Simulation summary

Calculations on tetrakis(dimethylamido)hafnium adsorbed on a full inhibitor layer of acetic acid (bound by AcOH + NH2* → C2H3O2* + NH3; 4.3 per nm²), less one molecule per cell, on amorphous Si3N4, surface groups: 4.3 NH2/nm² + 4.3 NH/nm² (simulation cell cross-section 1.16 nm²) with r²SCAN+rVV10 (remark: not checked against measurements; one patch of a glass that a learned potential made; the slab has a lower form) yield a molecular adsorption energy (negative if bound) of -1.15 eV.

Calculations on bis(tert-butylimido)bis(dimethylamido)molybdenum adsorbed on methylated amorphous SiO2 with 2.8 Si-CH3/nm² and 1.4 OH/nm² (model of SiOCH) (simulation cell cross-section 1.45 nm²) with ωB97M-V//r²SCAN+rVV10 (remark: not checked against measurements; one patch of a glass that a learned potential made; the slab may have a lower form) yield a molecular adsorption energy (negative if bound) of -1.11 eV.